| Formula | Space group | Functional | Result |
|---|---|---|---|
| MoTi3 | Fm-3m, No. 225 | r2SCAN | DOS at the Fermi level 1.28 per eV per atom |
| In3Pd12Ti | P4/mmm, No. 123 | r2SCAN | Re(ε) at 633 nm -13; ε″(633 nm) 33 |
| Sn4CsO8 | I4/m, No. 87 | r2SCAN | fraction of daylight transmitted by a 10-nm-thick film 98 %; energy width ΔE of the hyperbolic window 0.11 eV; absorptive part ε_2 of the interband dielectric function averaged from 800 to 2500 nm 2.7 |
| Sn2Pt2NbSc | Pmn21, No. 31 | r2SCAN | formation enthalpy -0.94 eV atom⁻¹ |
| InTiSe2 | R3m | r2SCAN | imaginary dielectric function ε_2 (interband only) at 0.5 eV 22; imaginary dielectric function ε_2 (interband only) at 0.75 eV 35; imaginary dielectric function ε_2 (interband only) at 1 eV 28; imaginary dielectric function ε_2 (interband only) at 1.25 eV 17; imaginary dielectric function ε_2 (interband only) at 1.5 eV 12; imaginary dielectric function ε_2 (interband only) at 2 eV 7.0 |
| CuAl | Cm | r2SCAN | nearest-neighbour bond length d(Cu–Al) 2.53 angstrom |
| PtLiIO6 | P-31c, No. 163 | r2SCAN | avg. Bader charge (Li) 0.93 e; avg. Bader charge (Pt) 1.67 e; avg. Bader charge (I) 3.48 e; avg. Bader charge (O) -1.01 e |
| Ac2CN2Se2 | C2/m, No. 12 | r2SCAN | avg. Bader charge (Ac) 2.13 e; avg. Bader charge (C) 1.74 e; avg. Bader charge (N) -1.67 e; avg. Bader charge (Se) -1.33 e |
| Sn4PdRh3 | Pm, No. 6 | r2SCAN | absorptive part ε_2 of the interband dielectric function averaged from 800 to 2500 nm 23 |
| CrInZnS4 | Imma, No. 74 | r2SCAN | antiferromagnetic-to-paramagnetic transition temperature 57 K; mean-field ordering temperature 99 K; Curie-Weiss temperature θ_CW 24 K; energy width of the spin-wave spectrum 33 meV; fastest spin-wave speed 5.1 km/s; minimum magnon velocity v_min 2.4 km/s |
| C8H7O2RbTe | P21/c, No. 14 | r2SCAN+rVV10 | pressure coefficient of the band gap dE_g/dP -32.5 meV/GPa; calculated ∂E_g/∂(ln V) 0.41 eV; calculated a_V (lowest direct gap) 0.07 eV; bulk modulus under hydrostatic loading 12.7 GPa |
| Li4MnSbO6 | C2 | r2SCAN+U | nearest-neighbour bond length d(Mn–O) 1.92 angstrom; nearest-neighbour bond length d(Sb–O) 1.97 angstrom; nearest-neighbour bond length d(Li–O) 2.04 angstrom |
| Se2Br | C2/m, No. 12 | HSE06 | calculated smallest direct gap 1.67 eV; calculated energy gap including spin-orbit interaction 1.26 eV |
| PbTl2Po2 | R-3m, No. 166 | r2SCAN+rVV10 | Tl 6s electron count per atom (filled states) 1.7; normalized first moment of the occupied Tl 6s projected density of states about the VBM -5.75 eV; Tl 6p electron count per atom (filled states) 1.3; normalized first moment of the occupied Tl 6p projected density of states about the VBM -3.57 eV; Pb 6s electron count per atom (filled states) 1.9; normalized first moment of the occupied Pb 6s projected density of states about the VBM -8.09 eV |
| Ga2MgY2 | P4/mbm, No. 127 | r2SCAN | shortest Ga–Ga distance 2.57 angstrom; nearest-neighbour bond length d(Mg–Ga) 2.94 angstrom; nearest-neighbour bond length d(Y–Ga) 3.01 angstrom |
| Au3AgBa4 | Pmm2, No. 25 | r2SCAN | Fermi-level DOS including spin-orbit effects 0.73 per eV per atom |
| Au5BaSi2 | Pnma, No. 62 | r2SCAN | formation enthalpy -0.44 eV atom⁻¹ |
| ZrTi3Zn | P-1 | r2SCAN | V/N 17.8 Å³ per atom |
| Cu3PtSr2Ge4 | P-4m2, No. 115 | r2SCAN | V_zz at the Sr nucleus -0.75 ×10²¹ V/m²; electric field gradient asymmetry η at the strontium nucleus 0.33; Sr NQCC (absolute value) 5.55 MHz; Sr NQR frequency ν_NQR (highest line) 0.917 MHz |
| InHgTlCl2 | P21/m, No. 11 | HSE06 | calculated smallest direct gap 1.78 eV; calculated energy gap including spin-orbit interaction 1.34 eV; calculated smallest same-k valence-to-conduction gap with SOC 1.71 eV |
| Ga3Na5F14 | P21/c, No. 14 | r2SCAN | avg. Bader charge (Na) 0.92 e; avg. Bader charge (Ga) 2.20 e; avg. Bader charge (F) -0.80 e |
| C12H18NiO4 | P-1 | r2SCAN+rVV10 | elastic constant C24 -1.7 GPa; elastic constant C25 2.9 GPa; elastic constant C26 -6.2 GPa; elastic constant C34 1.5 GPa; elastic constant C35 7.9 GPa; elastic constant C36 3.3 GPa |
| Pa2PbO6 | P-3m1, No. 164 | r2SCAN | energy separation ΔE to the next valence band 1.02 eV |
| InAg6F12 | R-3, No. 148 | r2SCAN | nearest-neighbour bond length d(In–F) 2.08 angstrom; nearest-neighbour bond length d(Ag–F) 2.17 angstrom |
| Hf3ZnIn2 | P4/mmm | r2SCAN | ħω_p (intraband, unscreened) 4.00 eV; unscreened plasma energy (minimum over polarisation directions) 2.20 eV; lowest bulk plasmon energy 14.06 eV; solar absorptance at zero transmittance 45 %; fraction of daylight transmitted by a 10-nm-thick film 29 %; energy width ΔE of the hyperbolic window 0.00 eV |
| BiSr6P2I3 | C2/m, No. 12 | r2SCAN+rVV10 | V/N 36.2 Å³ per atom |
| Ba8PdN2 | C2/m | r2SCAN+rVV10 | bulk modulus under hydrostatic loading 7.2 GPa |
| PdNi2Te4 | Fd-3m, No. 227 | r2SCAN | elastic shear modulus 23.9 GPa; modulus of elasticity in tension 65.3 GPa; Poisson's ratio (μ) 0.37; ρ 7.58 g/cm3; bulk modulus under hydrostatic loading 81.3 GPa; universal elastic anisotropy (A_U) 0.10 |
| PuSr2K2O6 | C2/m, No. 12 | r2SCAN+U | avg. Bader charge (K) 0.84 e; avg. Bader charge (Sr) 1.58 e; avg. Bader charge (Pu) 2.60 e; avg. Bader charge (O) -1.24 e |
| IrCaCl6 | C2/m, No. 12 | HSE06 | calculated smallest direct gap 1.52 eV |
| Pd3RhY2Ge4 | P-4m2, No. 115 | r2SCAN | plasma energy 4.46 eV; r.m.s. Fermi speed 5.12 ×10⁵ m/s; product of electrical resistivity ρ and carrier mean free path λ 13.5 ×10⁻¹⁶ Ω m²; smallest intraband plasma frequency 3.97 eV; largest intraband plasma frequency 4.68 eV; electrical resistivity times electron mean free path (ρ·λ) for transport along the best axis 12.1 ×10⁻¹⁶ Ω m² |
| PtNi6V | P-6m2, No. 187 | r2SCAN | V 3d electron count per atom (filled states) 3.9; vanadium 3d band centre (filled states only, Fermi level at zero) -2.60 eV; Ni 3d electron count per atom (filled states) 8.8; nickel 3d band centre (filled states only, Fermi level at zero) -2.11 eV; Pt 5d electron count per atom (filled states) 9.0; platinum 5d band centre (filled states only, Fermi level at zero) -4.35 eV |